Formula, Symmetry, Case, Method, Remark, Emission width at 300 K (hole capture at charge -1) [eV]
Ag₃AsS₄, Pmn2₁, native Ag interstitial, r2SCAN with HSE06 band edges, further charges may be stable, 0.30